Simulation summary

Crystal & Space group & System & Functional & Remark & Electron work function [eV] \\
\hline
Hf-Ir-Zn compound HfIr$_{2}$Zn & Fm$\bar{3}$m & (110) facet, 6.6 Å film & DFT-HSE06 & - & 4.53 \\
Ti-Ta-Al compound Ti$_{4}$TaAl$_{5}$ & P2/m & (110) facet, 7.7 Å film & v2-sregTM & - & 3.92 \\
ordered Hf$_{0.6}$Ti$_{0.4}$Se$_{1.6}$Te$_{0.4}$ & Cm & 2D form, 1 layer & rVV10 & - & 5.23 \\
tantalum molybdenum telluride (TaMoTe$_{4}$) & - & $\mathrm{I_{Te}}$ center (site 2 of 4) in a sheet, 1 in 24 & DFT-r2SCAN & doubtful & 4.93 \\
Ti-Au-In compound Ti$_{4}$AuIn$_{3}$ & P4/mmm & (110) facet, 4.2 Å film & DFT-PBEsol & - & 4.23 \\
ScZr2Ni2 & P4/mbm & (100) surface, 14.5 Å film & r2SCAN+rVV10 & - & 3.92 \\
LaScSe2 & R-3m & (11-20) surface, 4.0 Å film & DFT (LDA) & - & 3.04 \\
Co-Cu-Al compound CoCu$_{2}$Al$_{4}$ & C2/m & (100) facet, 12.5 Å film & HISS & - & 4.18 \\
scandium zirconium silicide (ScZrSi) & P4/nmm & (100) facet, 16.0 Å film & SOGGA & - & 3.38 \\
Ti-V-Cr compound TiV$_{4}$Cr & C2/m & (010) facet, 4.1 Å film & DFT-PBEsol & - & 4.54 \\
YS & - & (001) film, about 11 Å thick & PBEsol+SOC & - & 2.46 \\
Pt2Cu & - & (0001) film, about 13 Å thick, with Au for the outermost Pt & DFT-HSE06 & doubtful & 4.94 \\